DFT results

Formula & Functional & Energy above the quartz form [kJ/mol per T] \\
\hline
CFI-framework SiO$_2$ at 370 K and 1 bar & PBE-D3(BJ) & 9.08 \\